First-principles data

formula	case	functional	remark	result
N2 on NH-precovered Mo(110) (7.1 NH/nm²)	cell cross-section 1.12 nm^2	rev-vdW-DF2	the layer has a lower arrangement that the search missed; the search may have missed a lower arrangement of the layer	shortest bond from adsorbate N to surface Mo 2.06 Å; N-N bond length within the adsorbate 1.31 Å
HfCp(NMe2)3 adsorbed on bare β-Mo2N(001)	molecular adsorption, coverage 0.69 nm⁻²	vdW-DF2	the surface is metastable, as it has a lower form	shortest bond from adsorbate N to surface Mo 2.36 Å